DFT results

wurtzite AlN doped with 8.33% Lu on the cation sites, (0001)-oriented film at +3% epitaxial strain, biaxial, one Al₄₄Lu₄N₄₈ special quasirandom structure, uniform switching through the hexagonal layered (h-BN-type) phase; HSE06 on r²SCAN+rVV10 geometries; calculated bandgap energy (at the transition state) 4.19 eV
tetragonal P42/nmc HfO₂ with Ba substituting 6.25% of the cation sites and charge-compensating vacancies on 3.12% of the O sites, lattice-matched to the polar phase's (001) plane under 0% biaxial strain, own minimum-energy orientation, cation disorder from a single Hf₃₀Ba₂O₆₂ SQS; HSE06 on r²SCAN+rVV10 geometries (remark: not checked against measurements; the tetragonal cell is distorted, and is tetragonal only on average); calculated bandgap energy (counting any defect levels) 5.85 eV
perovskite CaTiO₃ with 1 Ti replaced by Ga and 1 O by F in a supercell of 8 formula units, lowest in energy of the arrangements tried, cell shape and volume relaxed, space group P1; GGA-PBEsol (remark: not checked against measurements); calculated bandgap energy 2.49 eV
(001) rs-MgO/rs-BeO SL, fully relaxed P4/nmm cell, repeat of 2 + 2 cation layers; HSE06 on r²SCAN+rVV10 geometries (remark: not checked against measurements; the rock-salt cell is probably only metastable; the structure is a saddle, not a minimum); calculated bandgap energy 7.03 eV